{"compound": "Ge(111) surface with H termination", "system": "reaction Si3H8(g) + H* → Si2H5* + SiH4(g) (exchange with a surface group; the molecule's Si atom gives one of its own H atoms to the leaving group, and takes the surface's) at a surface Ge atom, in-plane supercell area 1.25 nm²", "method": "r2SCAN+rVV10", "length of the new Si-Ge bond in the product [Å]": 2.39, "length of the new Si-H bond in the product [Å]": 1.49}
{"compound": "Cl-terminated Si0.5Ge0.5(100)-(2×1) (one Cl per dimer atom)", "system": "reaction SiH2Cl2 → SiH2Cl* + Cl* (opening one of the surface's Si-Ge bonds), in-plane cell area 1.22 nm²", "method": "r2SCAN+rVV10", "remark": "one random arrangement of the alloy", "length of the new Si-Ge bond in the product [Å]": 2.44, "length of the new Cl-Si bond in the product [Å]": 2.06}